r2SCAN+rVV10 run on C4H8Cl3MnN (space group Cmc21) finished: average QTAIM charge of N = -1.06 e, average QTAIM charge of H = 0.19 e, average QTAIM charge of Mn = 1.41 e, average QTAIM charge of C = 0.09 e, average QTAIM charge of Cl = -0.75 e
r2SCAN+rVV10 run on Ga2Zn2Sr2Ba (space group R-3m) finished: average QTAIM charge of Ba = 1.20 e, average QTAIM charge of Sr = 1.07 e, average QTAIM charge of Zn = -0.56 e, average QTAIM charge of Ga = -1.11 e